Calculated properties

GGA-PBE predicts that a (11-20) slab of WHfN2 (space group No. 187) (d_slab = 5.9 Å) has a work function Φ of 4.12 eV.
GGA-PBEsol predicts that a (11-20)-oriented film of NiSe (approximately 10 Å thick) has a work function Φ of 5.00 eV.
GGA-PBE gives a (0001) slab of IrMn3 (space group No. 194) (d_slab = 4.0 Å) (remark: doubtful) a work function Φ of 4.81 eV.
GGA-PBEsol predicts that a (010)-oriented film of RuTiO4 (~13 Å slab cut parallel to {110} of the tetragonal parent structure, with S occupying the outermost O sites) has a work function Φ of 5.21 eV.
GGA-PBEsol gives a (11-20) slab of Si2CGe (space group No. 156) (d_slab = 5.1 Å) a work function Φ of 4.98 eV.
PBE+D3 predicts that a two-dimensional structure of CuO has a work function Φ of 4.83 eV.
rVV10 predicts that a (001) slab of CuAl (space group No. 12) (d_slab = 4.3 Å) has a work function Φ of 4.72 eV.
GGA-PBEsol gives a (100) slab of VTiO4 (space group No. 113) (d_slab = 4.6 Å) a work function Φ of 5.16 eV.
GGA-PBE gives a (110)-oriented film of InAu (approximately 8 Å thick, with Cu on the outermost Au sites) a work function Φ of 4.21 eV.
r²SCAN gives a (001) slab of rocksalt BiY (d_slab = 18.7 Å) a work function Φ of 4.05 eV.
In the lab, HfC (Fm-3m) shows a work function of 3.4 eV. DFT-LDA predicts that the (110) surface of rock-salt HfC (space group Fm-3m) (9.7 Å film) has a work function Φ of 3.83 eV.
GGA-PBEsol gives a (010) slab of ZrGa2-type Al2Ti (d_slab = 6.1 Å) a work function Φ of 4.31 eV.